{"compound": "NbKN2", "space_group": "Fd-3m", "method": "DFT-r2SCAN", "remark": "doubtful: two programs disagree under PBEsol", "formation energy [eV/atom]": -0.94}
{"compound": "GaHg2CuSe4", "space_group": "Aem2", "method": "DFT-r2SCAN", "formation energy [eV/atom]": -0.40}
{"compound": "VNbZrN3", "space_group": "Imm2", "method": "DFT-PBEsol", "formation energy [eV/atom]": -1.41}
{"compound": "Ga5InTe3Se3", "space_group": "Cm", "method": "DFT (LDA)", "remark": "doubtful: it includes the strain energy of another functional's geometry", "formation energy [eV/atom]": -0.39}
{"compound": "MgBa2N6C6O6", "space_group": "R-3", "method": "DFT-HSE06", "formation energy [eV/atom]": -1.30}
{"compound": "Mg4MnPd5", "space_group": "P4/mmm", "method": "DFT-HSE06", "remark": "not the ground state", "formation energy [eV/atom]": -0.83}
{"compound": "TaNb2W5", "space_group": "Cmmm", "method": "DFT-PBEsol", "formation energy [eV/atom]": -0.08}
{"compound": "zinc-blende mercury selenide", "method": "MS0", "formation energy [eV/atom]": -0.23, "lab value": "formation enthalpy = -58.6 kJ/mol, or -0.304 eV/atom (sphalerite)"}
{"compound": "Al6N2P3Sb", "space_group": "Pm", "method": "DFT-r2SCAN", "formation energy [eV/atom]": -0.66}
{"compound": "Al4CoRh2Ir", "space_group": "R-3m", "method": "optB88-vdW", "remark": "doubtful: it includes the strain energy of another functional's geometry", "formation energy [eV/atom]": -0.89}
{"compound": "Ga3AlNAs3", "space_group": "Pmm2", "method": "r2SCAN+rVV10", "remark": "doubtful: it includes the strain energy of another functional's geometry", "formation energy [eV/atom]": -0.42}
{"compound": "ErZnSn", "space_group": "P63/mmc", "method": "MACE-MPA-0 (machine-learned potential)", "formation energy [eV/atom]": -0.49}